{"formula": "Ca3Mg2Fe(CO3)6", "sg": "P-1, no. 2", "xc": "DFT (r2SCAN)", "E_f [eV atom⁻¹]": -2.20}
{"formula": "Co4Al", "sg": "I4/m, no. 87", "xc": "DFT (r2SCAN)", "largest atomic magnetic moment [μ_B]": 1.73, "saturation magnetization [T]": 1.34, "magnitude of the spin polarization at the Fermi level [%]": 51, "energetic preference for ferromagnetism over the lowest-lying alternative ordering [meV per magnetic atom]": 100}
{"formula": "GdAlF6", "sg": "Fm-3m, no. 225", "xc": "hybrid DFT (HSE06)", "calculated smallest direct gap [eV]": 9.37}
{"formula": "V5Ge4", "sg": "Pnma, no. 62", "xc": "DFT (r2SCAN)", "theoretical density [g/cm3]": 6.87, "E_hull (compound itself excluded from the hull) [meV/atom]": 63, "crystal binding energy relative to isolated atoms [eV atom⁻¹]": 4.63, "N(EF) [per eV per atom]": 0.39}
{"formula": "rutile GeO2", "xc": "G0W0 with the Bethe-Salpeter equation (from r²SCAN)", "calculated optical band gap (G0W0-BSE) [eV]": 4.28, "lowest G₀W₀-BSE excitation energy at Q = 0 [eV]": 4.28, "calculated binding energy of the exciton associated with the optical gap [eV]": 0.22, "expt.": "band gap = 4.68 eV (rutile)"}
{"formula": "K2Ca4Si8O21", "sg": "P-1, no. 2", "xc": "diffusion Monte Carlo on cohesion (with LDA's fixed nodes, against r²SCAN)", "change in cohesive energy on going from DFT to diffusion QMC [eV atom⁻¹]": 0.00}
{"formula": "InAsO3", "sg": "Pnma, no. 62", "xc": "DFT (r2SCAN)", "rigidity modulus [GPa]": 61, "E [GPa]": 157}
{"formula": "Zr2Se3S3", "sg": "Pm", "xc": "hybrid DFT (HSE06)", "calculated smallest direct gap [eV]": 1.54, "calculated band gap with SOC [eV]": 1.28}